Calculated properties

1. KAuC<sub>2</sub> (110) surface (space group P4/mmm, tetragonal), 6.0-Å-thick slab: DFT-HSE06 electron affinity 2.3 eV
2. CsAgS3 (space group C2/c), (001) surface, 10.3 Å film: DFT-r2SCAN electron affinity 2.9 eV
3. LaScO<sub>3</sub> (001) surface (space group P2<sub>1</sub>/m, monoclinic), 19.2-Å-thick slab: DFT-PBEsol electron affinity 1.9 eV
4. post-perovskite NaCoF<sub>3</sub> (110) surface, 5.7-Å-thick slab: DFT-PBEsol electron affinity 3.9 eV
5. Ti2FePtSb2 (space group I-42d), (110) surface, 6.4 Å film: vdW-DF3-opt2 electron affinity 4.5 eV
6. CaMgGe (space group Pnma), (100) surface, 11.1 Å film: r2SCAN+rVV10 electron affinity 1.8 eV
7. SrSbO<sub>2</sub>Cl (010) surface (space group P2<sub>1</sub>/m, monoclinic), 8.3-Å-thick slab: DFT (LDA) electron affinity 2.6 eV
8. zircon-type LuVO<sub>4</sub> (100) surface (space group I4<sub>1</sub>/amd, tetragonal), 10.5-Å-thick slab: HISS+SOC electron affinity 4.0 eV
9. CdHg<sub>2</sub>Te<sub>3</sub> (010) surface (space group Cc, monoclinic), 13.8-Å-thick slab: DFT-PBEsol electron affinity 4.4 eV
10. Sc2Ag2SnS6 (space group C2/m), (010) surface, 5.6 Å film: r2SCAN+rVV10 electron affinity 3.9 eV
11. SiTe (space group Cmc2<sub>1</sub>, orthorhombic), nanosheet, 1 layer thick: r2SCAN+D3(BJ) electron affinity 3.8 eV
12. CsZnInCl<sub>6</sub> (11-20) surface (space group P312, trigonal), 12.9-Å-thick slab: DFT-HSE06 electron affinity 3.4 eV
13. MgCd<sub>3</sub>SeTe<sub>3</sub> (11-20) surface (space group P3m1, trigonal), 4.5-Å-thick slab: DFT-PBEsol electron affinity 3.4 eV
14. pyrite-type FeTe2 (space group Pa-3), (001) surface, 15.4 Å film: DFT (LDA) electron affinity 4.8 eV
15. ScTaO<sub>4</sub> (space group P2/m, monoclinic), nanosheet, layer count 3: rVV10 electron affinity 4.8 eV
16. K<sub>3</sub>VO<sub>4</sub> (100) surface (space group I-42m, tetragonal), 13.9-Å-thick slab: r2SCAN+rVV10 electron affinity 1.6 eV
17. Ba2AuN (space group R-3m), (11-20)-oriented surface, slab thickness = 6.0 Å: DFT-PBEsol electron affinity 2.6 eV
18. In<sub>3</sub>NAsSb (010) surface (space group Cm, monoclinic), 8.2-Å-thick slab: DFT-r2SCAN electron affinity 4.2 eV
19. TlFeBr<sub>3</sub> (010) surface (space group Pnma, orthorhombic), 7.6-Å-thick slab: TM electron affinity 4.6 eV
20. In<sub>3</sub>Al<sub>2</sub>Sb<sub>5</sub> (11-20) surface (space group R3m, rhombohedral), 9.0-Å-thick slab: TASK electron affinity 3.4 eV
21. RbHgF<sub>2</sub>Br (010) surface (space group P2<sub>1</sub>/m, monoclinic), 4.8-Å-thick slab: DFT-PBEsol electron affinity 3.4 eV
22. Pb<sub>4</sub>SnSSe<sub>4</sub> (11-20) surface (space group R3m, rhombohedral), 6.4-Å-thick slab: DFT-PBEsol electron affinity 4.0 eV
23. NaFeF<sub>3</sub> (001) surface (space group Pnma, orthorhombic), 8.1-Å-thick slab: HISS electron affinity 1.8 eV
24. In<sub>4</sub>S<sub>3</sub>Se<sub>3</sub> (100) surface (space group C2, monoclinic), 19.6-Å-thick slab: DFT-HSE06 electron affinity 5.3 eV